DFT results

Within r2SCAN meta-GGA, Pd2NiZr [P4/mmm, no. 123] is found to have an abs. cross section per particle volume (small sphere in water, 400–700 nm) of 7.5 μm²/μm³ and an abs. cross section per particle volume (small sphere in water, 700–1350 nm) of 1.4 μm²/μm³.
TiTaC2 [P4/mmm] was studied in r2SCAN meta-GGA, where its abs. cross section per particle volume (small sphere in water, 400–700 nm) equals 12 μm²/μm³ and its abs. cross section per particle volume (small sphere in water, 700–1350 nm) equals 12 μm²/μm³.
IrRuTe4 [P2/m, no. 10] was studied in r2SCAN meta-GGA, where its abs. cross section per particle volume (small sphere in water, 400–700 nm) equals 7.4 μm²/μm³ and its abs. cross section per particle volume (small sphere in water, 700–1350 nm) equals 3.1 μm²/μm³.
FeCo5 [P4/mmm] was studied in r2SCAN meta-GGA, where its abs. cross section per particle volume (small sphere in water, 400–700 nm) equals 14 μm²/μm³ and its abs. cross section per particle volume (small sphere in water, 700–1350 nm) equals 4.5 μm²/μm³.
ordered Hf0.5Zr0.5Pt2Zn [P4/mmm, no. 123] was studied in r2SCAN meta-GGA, where its abs. cross section per particle volume (small sphere in water, 400–700 nm) equals 11 μm²/μm³ and its abs. cross section per particle volume (small sphere in water, 700–1350 nm) equals 4.0 μm²/μm³.
Within r2SCAN meta-GGA, AlPt4Mg3 [P4/mmm, no. 123] is found to have an abs. cross section per particle volume (small sphere in water, 400–700 nm) of 19 μm²/μm³ and an abs. cross section per particle volume (small sphere in water, 700–1350 nm) of 4.9 μm²/μm³.
BiZrHfP [P-6m2, no. 187] was studied in r2SCAN meta-GGA, where its abs. cross section per particle volume (small sphere in water, 400–700 nm) equals 12 μm²/μm³ and its abs. cross section per particle volume (small sphere in water, 700–1350 nm) equals 5.6 μm²/μm³.
ordered CaGe0.5Si0.5 [P21/m, no. 11] was studied in r2SCAN meta-GGA, where its abs. cross section per particle volume (small sphere in water, 400–700 nm) equals 9.4 μm²/μm³ and its abs. cross section per particle volume (small sphere in water, 700–1350 nm) equals 6.6 μm²/μm³.
PtCeSi2 [Cmcm, no. 63] was studied in r2SCAN meta-GGA, where its abs. cross section per particle volume (small sphere in water, 400–700 nm) equals 17 μm²/μm³ and its abs. cross section per particle volume (small sphere in water, 700–1350 nm) equals 6.3 μm²/μm³.
Within r2SCAN meta-GGA, Ni9Ta2La [R-3m, no. 166] is found to have an abs. cross section per particle volume (small sphere in water, 400–700 nm) of 14 μm²/μm³ and an abs. cross section per particle volume (small sphere in water, 700–1350 nm) of 2.9 μm²/μm³.
CuGeTe4 [C2/m] was studied in r2SCAN+rVV10, where its abs. cross section per particle volume (small sphere in water, 400–700 nm) equals 18 μm²/μm³ and its abs. cross section per particle volume (small sphere in water, 700–1350 nm) equals 1.8 μm²/μm³.
Within r2SCAN meta-GGA, HfTi2Mo [P4/mmm] is found to have an abs. cross section per particle volume (small sphere in water, 400–700 nm) of 13 μm²/μm³ and an abs. cross section per particle volume (small sphere in water, 700–1350 nm) of 5.0 μm²/μm³.
Y8BSe4S3 [R-3m, no. 166] was studied in r2SCAN meta-GGA, where its abs. cross section per particle volume (small sphere in water, 400–700 nm) equals 29 μm²/μm³ and its abs. cross section per particle volume (small sphere in water, 700–1350 nm) equals 13 μm²/μm³.
Al4Ga7Zn [P-1, no. 2] was studied in r2SCAN meta-GGA, where its abs. cross section per particle volume (small sphere in water, 400–700 nm) equals 1.7 μm²/μm³ and its abs. cross section per particle volume (small sphere in water, 700–1350 nm) equals 0.55 μm²/μm³.
InZrSc2B [P4/mmm, no. 123] was studied in r2SCAN meta-GGA, where its abs. cross section per particle volume (small sphere in water, 400–700 nm) equals 12 μm²/μm³ and its abs. cross section per particle volume (small sphere in water, 700–1350 nm) equals 5.3 μm²/μm³.
NiTi2P [P21/m, no. 11] was studied in r2SCAN meta-GGA, where its abs. cross section per particle volume (small sphere in water, 400–700 nm) equals 12 μm²/μm³ and its abs. cross section per particle volume (small sphere in water, 700–1350 nm) equals 5.8 μm²/μm³.
BiAgSe3 [Cmcm, no. 63] was studied in r2SCAN+rVV10, where its abs. cross section per particle volume (small sphere in water, 400–700 nm) equals 11 μm²/μm³ and its abs. cross section per particle volume (small sphere in water, 700–1350 nm) equals 4.8 μm²/μm³.
Within r2SCAN meta-GGA, Ba2Mo2N5 [C2/m] is found to have an abs. cross section per particle volume (small sphere in water, 400–700 nm) of 7.6 μm²/μm³ and an abs. cross section per particle volume (small sphere in water, 700–1350 nm) of 2.3 μm²/μm³.
Within r2SCAN meta-GGA, Ga3NbTi2 [Cmmm, no. 65] is found to have an abs. cross section per particle volume (small sphere in water, 400–700 nm) of 15 μm²/μm³ and an abs. cross section per particle volume (small sphere in water, 700–1350 nm) of 6.3 μm²/μm³.
Hf3CBi [Cmcm, no. 63] was studied in r2SCAN meta-GGA, where its abs. cross section per particle volume (small sphere in water, 400–700 nm) equals 16 μm²/μm³ and its abs. cross section per particle volume (small sphere in water, 700–1350 nm) equals 6.1 μm²/μm³.
Zn3Ag9Ca2 [C222, no. 21] was studied in r2SCAN meta-GGA, where its abs. cross section per particle volume (small sphere in water, 400–700 nm) equals 25 μm²/μm³ and its abs. cross section per particle volume (small sphere in water, 700–1350 nm) equals 2.4 μm²/μm³.
La6Ge3I5 [C2/m] was studied in r2SCAN+rVV10, where its abs. cross section per particle volume (small sphere in water, 400–700 nm) equals 12 μm²/μm³ and its abs. cross section per particle volume (small sphere in water, 700–1350 nm) equals 6.2 μm²/μm³.
Ir2Rh [P4/mmm, no. 123] was studied in r2SCAN meta-GGA, where its abs. cross section per particle volume (small sphere in water, 400–700 nm) equals 6.5 μm²/μm³ and its abs. cross section per particle volume (small sphere in water, 700–1350 nm) equals 1.8 μm²/μm³.
Within r2SCAN meta-GGA, Sc3Se4 [C2/m, no. 12] is found to have an abs. cross section per particle volume (small sphere in water, 400–700 nm) of 5.2 μm²/μm³ and an abs. cross section per particle volume (small sphere in water, 700–1350 nm) of 13 μm²/μm³.